formula & system & functional & remark & quadrupole coupling C_Q of ¹⁷O [MHz] \\
\hline
amorphous-phase InGaZnO₄ & O atom (bonded to 3 In and 1 Zn; 3.35 Å from the defect) at interstitial H (charge -1; as a hydroxyl; nearest metals Ga at 2.4 Å, In at 2.6 Å, Ga at 2.7 Å, Zn at 2.8 Å and In at 3.3 Å) & HSE06 on r²SCAN geometries & such values missed their lab check; a learned potential made the glass; it may ionize in a larger cell; metals trap two of the electrons, and in HSE06 such forms are almost never as stable as charge +1 & 3.91 \\